Simulation summary

Calculations on gaseous Mo(CO)5(PF3) (name: pentacarbonyl(trifluorophosphine)molybdenum) with ωB97M-V//ωB97X-D3(BJ) yield a ΔE_relax (cation, neutral geometry → cation geometry) of -0.40 eV and an energy of the optimised anion relative to the vertically formed anion of -0.40 eV.